m-Hf0.5Zr0.5O2 (P21/c), clamped to the polar phase's (011) plane at 0% biaxial strain, in its own lowest orientation, one quasi-random Hf16Zr16O64 cell by DFT-PBEsol (remark: not checked against measurements) → computed band-gap energy 4.00 eV
ZrSi2-type HfSi2 by r²SCAN + Boltzmann transport (remark: this method missed its lab check) → phonon-limited electrical resistivity along a at 673 K 35.0 μΩ·cm, ρb(673 K), phonon-limited 91.0 μΩ·cm, ρc(673 K), phonon-limited 28.9 μΩ·cm, orientationally averaged phonon-limited resistivity at 673 K 40.4 μΩ·cm
an α-In2Se3-type monolayer of In2Se3, relaxed from a polar start, fourfold metal below and sixfold above by r²SCAN+rVV10 (remark: another form is lower than the polar one) → unit cell length a 4.031 Å
gaseous B(NH2)3, name: triaminoborane by ωB97X-D3(BJ) → B–N distance (center to ligand) 1.431 Å, N–B–N angle 120 degrees
amorphous In-Ga oxide (In:Ga = 2:1), O atom (bonded to 2 In and 1 Ga; 2.48 Å from the defect) at interstitial H (charge +1; as a hydroxyl; nearest metals Ga at 2.5 Å, Ga at 2.6 Å, In at 2.7 Å, In at 2.8 Å and In at 2.9 Å) by DFT-r2SCAN (remark: not checked against measurements; a learned potential made the glass; without the cell's charged background, about 0.2 eV higher per unit of positive charge; with the core hole its sign may differ) → O 1s BE shift (initial state only) vs. mean O BE of the defect-free film -0.08 eV, initial-state oxygen 1s core-electron binding energy minus that of the same atom without the defect -0.18 eV
dissociative ionization of gaseous CoI(CO)2 to CoI(CO)⁺ + CO + 2e⁻ by electron impact by B2GP-PLYP-D3(BJ)//ωB97X-D3(BJ) (remark: not checked against measurements; a ground state's spin is unsure) → thermochemical threshold at 0 K 10.02 eV
In-Ga-Zn oxide (amorphous, 1:3:2 metal atomic ratio), O atom (bonded to 2 Ga and 1 Zn at 1.84 to 2.03 Å), defect-free, quenched sample 7 by DFT-r2SCAN (remark: such values missed their lab check; a learned potential made the glass) → ¹⁷O C_Q 5.31 MHz, quadrupolar asymmetry 0.47
layered hexagonal phase of GaN with a neodymium cation fraction of 8.33%, constrained to stay flat, stress-free, one quasi-random Ga44Nd4N48 cell by HSE06 on r²SCAN+rVV10 geometries (remark: not checked against measurements; 4f levels left out) → valence band offset relative to the wurtzite phase (anion-aligned) 0.46 eV, shift of the conduction band minimum from its wurtzite-phase value, referenced to the anions -0.08 eV
Mo(110)-(2×1)-O (θ = 1/2, 3-fold hollow sites), C atom (bonded to 2 H and 2 C; C-C 1.52 Å) of intact adsorbed BuSH, coverage 0.89 per nm² by r²SCAN+rVV10 (remark: at best metastable, as a reacted form is lower) → shortest C–H bond 1.09 Å, longest C–H bond length 1.10 Å, height h above the top non-H atom of the adsorbate-free slab 2.8 Å
CH3CHCH2* → CH3CCH2* + H* on the Al-terminated θ-CuAl2(001) surface by optB88-vdW//rev-vdW-DF2 (remark: not checked against measurements) → energy of reaction with all species adsorbed separately 0.08 eV
AlH(CH3)Cl(ads) → AlHCl(ads) + CH3(ads) on mixed-terminated (Al/Rh) RhAl(110) by harmonic transition-state theory on rev-vdW-DF2 (remark: this method missed its lab check on barriers) → base-10 logarithm of the forward reaction rate constant in s⁻¹ at 200 °C 5.7, base-10 logarithm of the forward reaction rate constant in s⁻¹ at 300 °C 6.9, base-10 logarithm of the forward reaction rate constant in s⁻¹ at 400 °C 7.7, log10 of the reaction probability per gas-surface collision at 300 °C 0.0
hydroxylated (0001) surface of wurtzite-type ZnO, bearing 5.6 bridging OH groups per square nanometre, reaction O-H* + SiH2Cl2 → O-SiH2Cl* + HCl (first ligand exchange), 1.08 nm² cell by RPBE//r²SCAN+rVV10 (remark: not checked against measurements; other bonds change too; the polar slab has an unscreened field) → energy of the separated products relative to the separated reactants -0.01 eV